First-principles data

## gaseous SnH3Cl, name: chlorotrihydridotin
r²SCAN-D4//ωB97X-D3(BJ) results
remark: not checked against measurements
vertical ionisation energy (VIE): 10.73 eV
first adiabatic ionization energy: 10.44 eV
electron affinity (adiabatic): 0.69 eV
vertical detachment energy (VDE) of the anion: 2.22 eV

## non-crystalline InGaZnO4, O atom (bonded to 2 In and 1 Ga at 1.85 to 2.13 Å), quenched sample no. 7, free of defects
HSE06 on r²SCAN geometries results
remark: such values missed their lab check; a learned potential made the glass
¹⁷O quadrupole coupling C_Q (eQV_zz/h): 5.49 MHz

## a-In–Ga–Zn–O with cation ratio In:Ga:Zn = 2:1:1, Zn atom (bonded to 4 O; 3.89 Å from the defect) at an O vacancy (charge 0; the missing O was bonded to 2 In and 1 Ga; nearest metals Ga at 1.6 Å, In at 1.9 Å, In at 2.6 Å, Zn at 2.7 Å and Zn at 2.9 Å)
DFT (r2SCAN) results
remark: such values missed their lab check; a learned potential made the glass
⁶⁷Zn C_Q: -24.8 MHz
quadrupolar asymmetry: 0.57

## full-Heusler YPd2Sn, at the r2SCAN equilibrium geometry
DFT (r2SCAN) results
remark: the lattice has imaginary phonons at 295 K in one or more functionals
ρ₀λ product (constant mean free path approximation): 14.3 ×10⁻¹⁶ Ω m²

## AlN(10-10), with one NH2 on each top Al and one H on each top N, after replacing 6.5 NH2 per nm² by F, removal of one surface atom as AlF3(g), cell area 0.93 nm²
rev-vdW-DF2//r²SCAN+rVV10 results
remark: not checked against measurements; an upper bound
ΔE_removal at the most favorable site found, with any ligands drawn from the surface: 7.23 eV

## Ti(NMe2)4 adsorbed on a free monolayer of MoS2, with one top S in 16 missing, molecularly adsorbed at 0.72 per nm²
r²SCAN+rVV10 results
remark: not checked against measurements; the gap nearly closes, so it's sensitive to the cell and method
ΔE_ads (negative means binding): -0.78 eV

## Si2N2O in Cmc21, vacancy of O, charge 0
DFT (r2SCAN) results
remark: such values missed their lab check; the frozen core may make Si's shifts 10 to 20% too large
initial-state Si 2p BE shift vs. the perfect crystal (avg. of 2 atoms, 1.4 Å from defect center): 0.10 eV
initial-state Si 2p BE shift vs. the perfect crystal (avg. of 2 atoms, 3.4 Å from defect center): -0.03 eV
initial-state Si 2p BE shift vs. the perfect crystal (avg. of 2 atoms, 3.6 Å from defect center): 0.05 eV

## gas-phase electron-impact dissociative ionization IrHF2 + e⁻ → H⁺ + IrF2 + 2e⁻
PBE0-D3(BJ)//ωB97X-D3(BJ) results
remark: not checked against measurements
thermochemical threshold at 0 K: 16.36 eV